Q: What does ωB97M-V/SMD//B3LYP-D4 give for the third transition state for cleavage of the Ge–Si bond in the SiGe cluster model Ge(SiH<sub>3</sub>)(OH)<sub>2</sub>-SiH<sub>3</sub> by OH⁻ in aqueous solution (no further explicit waters, etchant at 1 mol/L, associative path; at this point: H transfer)?
A: The IAO charge on the central Ge atom is 1.30 e and the IAO charge on the leaving Si is 0.02 e.

Q: What does HSE06 + one-dimensional multiphonon theory give for a rhenium-on-aluminum substitution in alpha-alumina (μ<sub>tot</sub>(q = -3) = 1 μB, μ<sub>tot</sub>(q = -4) = 0 μB) (remark: one charge is never the lowest (negative U); an unsure charge correction; the repulsion is overstated; such values missed their lab check badly, and real capture can be far faster)?
A: The electron capture cross-section σ<sub>n</sub> at 300 K via direct multiphonon emission, defect charge q = -3 before capture is 8.9e-20 cm², the electron capture cross-section σ<sub>n</sub> at 150 K via direct multiphonon emission, defect charge q = -3 before capture is 2.6e-21 cm², the electron capture cross-section σ<sub>n</sub> at 450 K via direct multiphonon emission, defect charge q = -3 before capture is 4.3e-19 cm², the direct multiphonon rate coefficient for electron capture at T = 300 K into the defect with initial charge q = -3 is 1.7e-12 cm³/s and the activation energy of the electron capture cross-section near 300 K, charge state -3 is 0.11 eV.

Task: estimate the DFT (LDA) result for tetragonal HfO<sub>2</sub>:Ba,Ta (P42/nmc, 6.25% Ba and 12.5% Ta relative to all cations) (σ = 0, single SQS configuration, Hf<sub>26</sub>Ta<sub>4</sub>Ba<sub>2</sub>O<sub>64</sub>) (remark: not checked against measurements; the tetragonal cell is distorted, and is tetragonal only on average; the atoms moved further after the cell was relaxed, which leaves some stress).
Answer: shortest lattice parameter of the pseudocubic cell 5.056 Å, intermediate axis length of the pseudocubic unit cell 5.094 Å and length of the longest pseudocubic cell edge 5.143 Å

Task: estimate the LAK on r²SCAN geometries result for an In atom (neighbours O at 2.09, 2.13, 2.14, 2.21, 2.22 and 2.51 Å; nearest metal Zn at 2.89 Å; 5.32 Å from the defect) at an O vacancy holding one H (charge 0; as H on metal; the missing O was bonded to 2 In and 1 Ga; nearest metals Ga at 1.6 Å, In at 1.7 Å, Ga at 3.3 Å, In at 3.4 Å and Zn at 3.5 Å) in amorphous In-Ga-Zn oxide (In:Ga:Zn = 2:1:2) (remark: a learned potential made the glass; it may ionize in a larger cell; this form is never the stable one in HSE06).
Answer: l = 0 component of the spin population in the atom's PAW augmentation sphere 0.003 electrons, spin-up minus spin-down p occupancy of the atom's PAW sphere 0.001 electrons and d contribution to the atomic spin moment inside the PAW sphere 0.000 electrons

Task: estimate the optB88-vdW//rev-vdW-DF2 result for Si<sub>3</sub>H<sub>8</sub>* → SiH<sub>3</sub>SiHSiH<sub>3</sub>* + H* on Si-terminated tetragonal WSi<sub>2</sub>(112) with 9.6 preadsorbed Si atoms/nm² (simulation cell of 1.24 nm² in the surface plane) (remark: not checked against measurements; the surface itself rearranges).
Answer: Δ<sub>r</sub>E for separately adsorbed species -0.63 eV

Task: estimate the r²SCAN with HSE06 band edges result for Rh on Ga's site in luzonite Ga3AlAs4 (P-43m) (an ordered alloy) (remark: less sure for a partly filled d or f shell).
Answer: trap level E<sub>t</sub> − E<sub>v</sub> (0/1+) 0.48 eV, trap depth E<sub>c</sub> − E<sub>t</sub> (0/1+) 1.19 eV, trap level E<sub>t</sub> − E<sub>v</sub> (1-/0) 0.85 eV and trap depth E<sub>c</sub> − E<sub>t</sub> (1-/0) 0.82 eV

Task: estimate the RPBE on r²SCAN geometries result for osmium diffusion by exchange with a vacancy in RuAl (ruthenium aluminide) (Pm-3m, No. 221) (replacing ruthenium, with a ruthenium-site vacancy as its partner) (remark: not checked against measurements).
Answer: solute–vacancy binding enthalpy at 0 K (positive when the pair is bound) 0.00 eV

Q: What does r²SCAN on r²SCAN+rVV10 geometries give for an O atom (in HO2; bonded to O, and to Si of the surface) of reacted O2 (turned into HO2 (with H from the slab, on Si)) on α-cristobalite-phase SiO<sub>2</sub>(101) with 4.9 surface Si-H species per nm² (0.61 nm⁻² coverage) (remark: other products may be lower)?
A: The ground-state Bader charge of O is -0.81 e.

Q: What does RPBE//rev-vdW-DF2 give for the reaction Ir(EtCp)* + O* → Ir(cyclo[C(CH2CH2)CHCHCHCH])* + OH* on Ir(100) (remark: this method puts whole depositions too far uphill; an adsorbate's ring lies on the surface, and has nearly left its metal)?
A: The Δ<sub>r</sub>E for separately adsorbed species is 0.25 eV.

Task: estimate the RPBE//r²SCAN+rVV10 result for the reaction HF(g) → HF(surface, split or whole) on GaN(0001), with OH on three in four of the top Ga atoms and H2O on the rest, after adsorbing 7.6 HF per nm² (1.05 nm² cell) (remark: not checked against measurements; a rebuilt layer, which a real surface needn't reach; the polar slab has an unscreened field; the starting surface has a lower form).
Answer: mean energy of reaction for building up this coverage from zero -0.92 eV and mean reaction energy between 5.7 nm⁻² and this coverage -0.84 eV

Q: What does DFT-PBEsol give for IrO2 (P42/mnm) (rutile-type structure, in shear on (001) along [010], other stresses relaxed)?
A: The shear stress (true) at 35.9% applied shear strain is 34.8 GPa, the shear stress (true) at 36.8% applied shear strain is 31.2 GPa and the shear stress (true) at 38.5% applied shear strain is 28.0 GPa.

Task: estimate the binary-encounter-Bethe (BEB) theory on G0W0 levels//ωB97X-D3(BJ) result for gaseous AlMe(NEt2) (name: (diethylamido)(methyl)aluminium) (remark: not checked against measurements).
Answer: rate coefficient for ionization by electron impact (Maxwell–Boltzmann distribution, k_BT_e = 2 eV) 1e-15 m³/s, rate coefficient for ionization by electron impact (Maxwell–Boltzmann distribution, k_BT_e = 3 eV) 6.2e-15 m³/s, rate coefficient for ionization by electron impact (Maxwell–Boltzmann distribution, k_BT_e = 5 eV) 3.4e-14 m³/s and rate coefficient for ionization by electron impact (Maxwell–Boltzmann distribution, k_BT_e = 10 eV) 1.6e-13 m³/s